Simulation summary

Compound & Space group & System & Theory & Remark & Result \\
\hline
H at the Σ5 (001) twist grain boundary in fcc Ir & - & one solute atom per 0.74 nm² & RPBE & only its sign in r2SCAN was checked against measurements & ΔW$_{sep}$ per solute atom (Rice-Wang), solute at the most stable site of either fracture surface, negative for embrittlement -1.00 eV \\
gas-phase addition of NH$_3$ to RuO$_4$ to form RuO$_3$(NH$_2$)(OH) & - & - & r2SCAN-D4 on a saddle from the learned potential OrbMol-v2 & not checked against measurements; DFT didn't confirm this saddle & relative electronic energy ΔE of the singlet TS (separated reactants as zero) 118.6 kJ mol⁻¹ \\
gas-phase ion-pair formation e⁻ + GeMe2Et → GeMe2⁻ + C2H5⁺ + e⁻ & - & - & ωB97M-V//ωB97X-D3(BJ) & not checked against measurements & thermochemical threshold E$_{th}$(0 K) 9.36 eV \\
beta-Si$_3$N$_4$ & - & nitrogen-on-silicon antisite (N$_\text{Si}$), spin magnetic moments of 1 and 0 μB in charge states 0 and -1, respectively, metastable in charge state -1 & hybrid DFT (HSE06) & - & generalized coordinate change ΔQ, charge states 0/-1 1.32 amu^½ Å; maximum ionic displacement between the 0 and -1 charge states 0.24 Å \\
hexafluoroacetylacetone (enol) adsorbed on hydroxylated wurtzite ZnO(10-10), with 3.0 terminal OH, 3.0 bridging OH and 3.0 H2O per nm² & - & coverage 0.75 per nm², reacted: split into C5HO2F6 (on Zn) and H (on O), 1 O-H bond opened & rev-vdW-DF2//r2SCAN+rVV10 & not checked against measurements; other products may be lower & reactive chemisorption energy, gas-phase reference (negative = exothermic) -0.89 eV \\
InGaZnO4 & P2/m & Tc on Ga's site, with its cations ordered, net spin 3 μB at charge +1 and 4 μB at charge 0 & HISS & such barriers missed their lab check, and real ones can be far lower & classical barrier for electron capture at charge state +1 (configuration-coordinate diagram) 0.04 eV; electron capture barrier from Marcus theory (initial charge state +1) 0.04 eV; hole capture barrier E$_b$ (classical, CCD, initial charge state q = 0) 0.50 eV; ΔE$_b$ for h⁺ capture (Marcus), initial charge state 0 0.38 eV \\
a-InGaZnO (In:Ga:Zn = 2:1:2) & - & In atom (bonded to 5 O; 3.20 Å from the defect) at an O vacancy holding two H (charge +2; as one H on metal and a hydroxyl; the missing O was bonded to 1 In, 1 Ga and 2 Zn; nearest metals Zn at 1.8 Å, Zn at 2.0 Å, Ga at 2.2 Å, In at 2.9 Å and Zn at 3.3 Å) & HSE06 on r2SCAN geometries & such values missed their lab check, which had only other elements; a learned potential made the glass & nuclear quadrupole interaction constant C_Q(¹¹⁵In) 184 MHz \\
GaAs & F-43m & under a constant hydrostatic pressure of 4 GPa, in tension along [111], other stresses relaxed, stress and strain counted from the hydrostatic state & DFT (r2SCAN) & - & interatomic distance of the most elongated Ga-As neighbor pair at 0% strain in tension 2.415 Å; interatomic distance of the most elongated Ga-As neighbor pair at 1% strain in tension 2.428 Å; interatomic distance of the most elongated Ga-As neighbor pair at 2.5% strain in tension 2.448 Å; interatomic distance of the most elongated Ga-As neighbor pair at 5% strain in tension 2.487 Å; interatomic distance of the most elongated Ga-As neighbor pair at 7.5% strain in tension 2.531 Å; interatomic distance of the most elongated Ga-As neighbor pair at 10% strain in tension 2.582 Å \\
a-InGaZnO (In:Ga:Zn = 3:2:1) & - & O atom (bonded to 1 In, 1 Ga and 1 Zn at 1.85 to 2.09 Å), pristine, quenched model 2 & DFT (r2SCAN) & such values missed their lab check; a learned potential made the glass & nuclear quadrupole coupling constant C_Q of ¹⁷O 5.55 MHz; asymmetry parameter of the nuclear quadrupole interaction 0.62 \\
gaseous triethylarsine (AsEt3) & - & C atom (bonded to 3 H and C; one of 3 alike), molecule in isolation & r2SCAN on r2SCAN+rVV10 geometries & - & ground-state q$_{Bader}$(C) 0.03 e; final-state Bader charge of C, including the core-hole charge -1.11 e \\
Ta(HBr)(NH$_2$)Br$_2$* decomposition to Ta(NH$_2$)Br$_2$* and HBr* over the N-terminated (10$\bar{1}$1) facet of epsilon-TaN & - & - & optB88-vdW//rev-vdW-DF2 & this method puts whole depositions too far uphill & ΔE of reaction with adsorbates at infinite separation -0.52 eV \\
amorphous Al$_2$O$_3$ film surface with an areal OH density of 7.2/nm² & - & reaction PH2(tBu) → C4H10P* + H* (by P-H scission, with the H going to the surface's O; PH2(tBu) = (tert-butyl)phosphine), 1.11 nm² surface unit cell & HSE06-D3(BJ)//r2SCAN+rVV10 & not checked against measurements; one patch of a glass that a learned potential made; the slab has a lower form & reaction energy to the adsorbed products, relative to the separated reactants 0.09 eV \\
clean Co(0001) surface & - & tetrakis(dimethylamido)hafnium adsorbed on a full inhibitor layer of aniline (bound by aniline → C6H6N* + ½ H2; 2.0 per nm²), less one molecule per cell,, 1.47 nm² surface unit cell & rev-vdW-DF2//r2SCAN+rVV10 & not checked against measurements; it binds more strongly between the inhibitors & energy change on adsorption of the intact molecule (negative if bound) -1.05 eV \\
oxygen vacancy (V_O) in a-Ga$_2$O$_3$ & - & 180-atom supercell, sample 3 & hybrid DFT (HSE06) & a learned potential made the glass; not checked against measurements; the RPA puts such levels lower in energy & thermodynamic (+2/0) level measured downwards from the conduction band minimum, with the site optimized separately for each charge state 0.29 eV \\
amorphous In-Ga-Zn oxide (In:Ga:Zn = 1:1:2) & - & In atom (neighbours O at 2.09, 2.12, 2.14 and 2.20 Å; H at 1.85 Å; nearest metal Zn at 2.97 Å; 1.85 Å from the defect) at an O vacancy holding one H (charge +1; as H on metal; the missing O was bonded to 1 In, 1 Ga and 2 Zn; nearest metals Zn at 1.6 Å, In at 2.0 Å, Ga at 2.5 Å, Zn at 3.1 Å and Zn at 3.3 Å) & HSE06 ΔSCF on r2SCAN geometries & not checked against measurements; a learned potential made the glass; includes a lasting rearrangement of the glass; without the cell's charged background, about 0.2 eV higher per unit of positive charge & In 3d chemical shift in binding energy, referenced to the average of all In sites in the defect-free film 0.02 eV \\
parallel bilayer WS$_2$ on the sliding pathway with initial state AbA BcB and final state AbA CaC & - & out-of-plane pressure of 2 GPa, stacking labeled bottom to top, anions in uppercase & optB86b-vdW & not checked against measurements & a (constrained to the monolayer lattice constant a$_{ML}$) 3.168 Å; electrostatic potential step change (top − bottom, in vacuum) 173.3 mV; reversible 2D polarisation P$_⊥$ (half the absolute change in perpendicular dipole moment per unit area) 0.767 pC/m; monolayer (1L) 2D stiffness C11 151.2 N/m; monolayer (1L) 2D stiffness C12 31.5 N/m \\
polar o-phase of HfO$_2$ (Pca2₁) & - & (111) orientation, -3% biaxial strain, uniform P reversal, polar ↔ spacer layer exchange & DFT (PBEsol) & the same calculation in r2SCAN+rVV10 missed its lab check; real films switch at far lower fields & E$_c$,int from the path's maximum slope, forward direction 12.6 MV/cm; E$_c$ (intrinsic, max. path slope, backward) 15.0 MV/cm \\
the gas-phase dissociation Nb(OEt)4 → Nb(OEt)3 + OEt & - & - & PBE0-D3(BJ)//ωB97X-D3(BJ) & not checked against measurements; a structure keeps a stray imaginary mode & BDE(0 K) 3.84 eV \\
gas-phase ion-pair formation e⁻ + InMe2(tBu) → InMe(tBu)⁺ + CH3⁻ + e⁻ & - & - & r2SCAN-D4//ωB97X-D3(BJ) & not checked against measurements & thermochemical threshold E$_{th}$(0 K) 8.17 eV \\
reaction Ir(acac)3(g) + AlI3(g) + 21/2 H2(g) → IrAl(s) + 15/2 C2H4(g) + 3/2 I2(g) + 6 H2O(g) & - & acac: acetylacetonate & ωB97M(2) with measured sublimation enthalpies and rev-vdW-DF2's formation energy of the solid & the same calculation in ωB97M-V missed its lab check & ΔH$_r$ at 298 K 2.19 eV \\
pseudomorphic V overlayer on Co(0001) & - & - & r2SCAN+rVV10 & - & smaller principal misfit strain relative to its own bcc (110) plane (tensile positive) -17.2 %; larger principal misfit strain relative to its own bcc (110) (tensile positive) 1.4 %; equi-biaxial in-plane strain referenced to volume-matched fcc (111) (positive = tensile) -7.0 % \\
the second transition state in the aqueous cleavage of the Si-O bond of Si(OSi(OH)3)(OH)2-OSi(OH)3 (a cluster model of SiO2) by water & - & 3 further explicit waters, in pure water, associative path; at this point: H transfer & ωB97M-V/SMD//B3LYP-D4 & - & Si–O(leaving group) Wiberg bond index 0.40; IAO charge on the central Si atom 1.88 e; intrinsic atomic orbital (IAO) charge of the departing oxygen -0.92 e \\
gaseous ReH2 & - & name: rhenium dihydride & CCSD(T)//ωB97X-D3(BJ) & not checked against measurements; a ground state's spin is unsure & vertical ionization energy 8.91 eV; IE_ad 7.58 eV; EA (vertical) 1.31 eV; adiabatic electron affinity 1.40 eV \\
missing O atom near the interface of Al$_2$O$_3$ with 4H-SiC(0001) & - & 5.4 Å deep in a-Al$_2$O$_3$ on Si-face 4H-SiC (0001), interface 1, 3 Al neighbours & HISS & one site in one model; includes a wider rearrangement of the stack; a lower structure may be missing; the same calculation in HSE06 missed its lab check & Fermi level above the 4H-SiC VBM at which charge states +2 and 0 have equal formation energy 0.80 eV \\